{"compound": "4H-SiC", "system": "pair made of a C vacancy and a substitutional vanadium impurity at the Si site, 4H polytype, charge +1, spin 1, on the hexagonal site of C and the hexagonal site of Si, about C3v symmetry, nucleus: Si with 4 C at 1.88 to 1.89 Å, 3.28 Å from the atom with the most spin, mean of 3 alike", "method": "PBEsol on HSE06 geometries", "integrated spin magnetization in the atom's Voronoi volume [electrons]": 0.005}
{"compound": "octafluorocyclobutane adsorbed on α-cristobalite SiO2(101) with 4.9 F per nm²", "system": "coverage 0.61 × 10¹⁴ cm⁻², molecular state", "method": "r2SCAN+rVV10", "slab deformation energy [eV]": 0.00, "adsorbate strain energy (distortion/interaction analysis) [eV]": 0.01, "ΔE_int of the deformed adsorbate and slab [eV]": -0.42, "E_ads,nl (nonlocal dispersion part of the adsorption energy) [eV]": -0.28}
{"compound": "reaction Si3H8* + F* → SiH3SiH2SiH2* + HF* on Si-terminated IrSi(011) (axes b < a < c) precovered with 5.1 F per nm²", "system": "surface cell area 1.57 nm²", "method": "harmonic transition-state theory on optB88-vdW//rev-vdW-DF2", "remark": "the same calculation in rev-vdW-DF2 missed its lab check on clean surfaces' barriers; an adsorbed state may be short-lived; it may split as it lands; the surface itself rearranges; the layer rearranges into a higher form than its reference, and a lower one may exist; the barrier may be too high, as the path starts above the reactants' lowest state; only an estimate, as no saddle converged; further bonds break past the saddle", "log10 of the forward reaction rate per site in s⁻¹ at unit coverages and 200 °C": -4.3, "log10 of the forward reaction rate per site in s⁻¹ at unit coverages and 300 °C": -1.5, "log10 of the forward reaction rate per site in s⁻¹ at unit coverages and 400 °C": 0.4}
{"compound": "isolated bromine adatom on an unsupported 2H-MoSe2 monolayer", "method": "dielectric-dependent range-separated hybrid r2SCAN", "remark": "such values missed their lab check", "(+/0) thermodynamic transition level above the valence band edge [eV]": 0.28, "(+/0) thermodynamic transition level below the conduction band edge [eV]": 2.15, "Fermi-level position of the +1/0 charge-state transition, with the vacuum level as zero [eV]": -5.70, "(0/-) thermodynamic transition level above the valence band edge [eV]": 1.27, "(0/-) thermodynamic transition level below the conduction band edge [eV]": 1.17, "Fermi-level position of the 0/-1 charge-state transition, with the vacuum level as zero [eV]": -4.72}